Computed values

When SF₆ adsorbate on a substrate-free WSe₂ monolayer (molecular adsorption, coverage 0.66 nm⁻²) is calculated with r2SCAN+rVV10, the minimum non-bonding separation of adsorbate F from surface Se is 3.48 Å and the largest change in S-F bond length on adsorption is 0.002 Å.